{"formula": "CaPd5", "sg": "P6/mmm, #191", "case": "Na atom occupying a Ca lattice site (Na_Ca), +1.6% (0001) epitaxial strain, dopant fraction 1/6", "xc": "r2SCAN meta-GGA", "remark": "doubtful: it includes the strain energy of another functional's geometry", "substitution energy [eV]": 2.27}
{"formula": "CsFeS2", "sg": "Imm2, #44", "case": "N atom occupying a S lattice site (N_S) (6-fold site), site fraction 1/16", "xc": "DFT (PBE)", "substitution energy [eV]": 1.89}
{"formula": "γ-CuI", "case": "Br atom occupying an I lattice site (Br_I), site fraction 1/16", "xc": "r2SCAN meta-GGA", "substitution energy [eV]": -0.17}
{"formula": "ordered Ga0.5Al0.5As0.5Sb0.5", "sg": "R3m, #160", "case": "Te atom occupying an As lattice site (Te_As), site fraction 1/7", "xc": "DFT (PBE)", "remark": "doubtful: it includes the strain energy of another functional's geometry", "substitution energy [eV]": 0.79}
{"formula": "ordered Rb0.5K0.5AsF6", "sg": "P-1, #2", "case": "Sb atom occupying an As lattice site (Sb_As), site fraction 1/4", "xc": "DFT (PBEsol)", "remark": "doubtful", "substitution energy [eV]": -0.72}
{"formula": "Hf2ZrS5Se", "sg": "P3m1", "case": "Sb substituting for Se, 1 in 4", "xc": "PET-OMat-S+D3(BJ) (machine-learned potential)", "substitution energy [eV]": 2.46}
{"formula": "InPS4", "sg": "I-4, #82", "case": "Si atom occupying a P lattice site (Si_P), site fraction 1/5", "xc": "PET-OMAD-S (machine-learned potential)", "substitution energy [eV]": -0.51}
{"formula": "ScGe2SbTe5", "sg": "P3m1, #156", "case": "Zr atom occupying a Sc lattice site (Zr_Sc), site fraction 1/4", "xc": "rev-vdW-DF2", "substitution energy [eV]": 1.13}
{"formula": "PdAu", "sg": "R-3m", "case": "Cd substituting for Au, under +0.8% of biaxial strain in the (0001) plane ({111} on the underlying cubic axes), 1 in 16", "xc": "revPBE", "remark": "doubtful: it includes the strain energy of another functional's geometry", "substitution energy [eV]": -0.93}
{"formula": "ordered Sc0.6In0.4N", "sg": "C2/m, #12", "case": "Co atom occupying an In lattice site (Co_In), site fraction 1/6", "xc": "r2SCAN meta-GGA", "substitution energy [eV]": 1.09}
{"formula": "Au2In3Sb", "sg": "R3m, #160", "case": "Zn atom occupying an Au lattice site (Zn_Au) (next to 5 In and 3 Sb), site fraction 1/8", "xc": "DFT (PBEsol)", "substitution energy [eV]": 0.67}
{"formula": "half-Heusler VCoSb", "case": "Ta atom occupying a vanadium lattice site (Ta_V), site fraction 1/8", "xc": "DFT (PBEsol)", "substitution energy [eV]": -0.14}
{"formula": "NaSn2As2", "sg": "R-3m, #166", "case": "Ge atom occupying an As lattice site (Ge_As), site fraction 1/14", "xc": "DFT (PBEsol)", "remark": "doubtful: it includes the strain energy of another functional's geometry", "substitution energy [eV]": 0.92}
{"formula": "wurtzite LiF", "sg": "P63mc", "case": "O substituting for F, 1 in 18", "xc": "PW91", "remark": "doubtful: it includes the strain energy of another functional's geometry", "substitution energy [eV]": 4.42}
{"formula": "ordered In0.25Ga0.25Al0.5N", "sg": "Pm, #6", "case": "Ge atom occupying an Al lattice site (Ge_Al) (site 2 of 2), site fraction 1/8", "xc": "PET-OMat-S (machine-learned potential)", "substitution energy [eV]": 3.06}
{"formula": "ordered Ta0.5Nb0.5N", "sg": "Imm2, #44", "case": "Zr atom occupying a Ta lattice site (Zr_Ta), site fraction 1/9", "xc": "SevenNet-l3i5 (machine-learned potential)", "substitution energy [eV]": -0.65}
{"formula": "alpha-Si3N4", "case": "S atom occupying a N lattice site (S_N) (site 2 of 4), site fraction 1/16", "xc": "PBE+D3", "remark": "doubtful: it includes the strain energy of another functional's geometry", "substitution energy [eV]": 5.96}
{"formula": "monoclinic NaOH", "case": "Sr atom occupying a Na lattice site (Sr_Na), site fraction 1/16", "xc": "r2SCAN meta-GGA", "substitution energy [eV]": -0.74}
{"formula": "AgAl4", "sg": "P-6m2, #187", "case": "Si atom occupying an Al lattice site (Si_Al) (site 3 of 5), site fraction 1/32", "xc": "PET-OMat-S (machine-learned potential)", "substitution energy [eV]": 0.28}
{"formula": "HfZrSi2O8", "sg": "I-4m2", "case": "Ge substituting for Si (site 2 of 2), 1 in 8", "xc": "r2SCAN meta-GGA", "substitution energy [eV]": 3.95}
{"formula": "SnGeSi3", "sg": "R3m", "case": "Sb substituting for Sn (site 2 of 2), 1 in 6", "xc": "PET-MAD-S 1.6 (machine-learned potential)", "substitution energy [eV]": 0.24}
{"formula": "ordered Sc0.5Al0.5N", "sg": "P-3m1, #164", "case": "Ga atom occupying an Al lattice site (Ga_Al) (site 1 of 2), site fraction 1/12", "xc": "DFT (PBEsol)", "substitution energy [eV]": 2.30}
{"formula": "LiCdC12", "sg": "P6/mmm, #191", "case": "In atom occupying a Cd lattice site (In_Cd), site fraction 1/4", "xc": "MACE-MPA-0 (machine-learned potential)", "substitution energy [eV]": 0.18}
{"formula": "GeBi2Sb2Te7", "sg": "P3m1", "case": "Br substituting for Te (site 5 of 7), 1 in 21", "xc": "r2SCAN+rVV10", "remark": "doubtful: it includes the strain energy of another functional's geometry", "substitution energy [eV]": -0.31}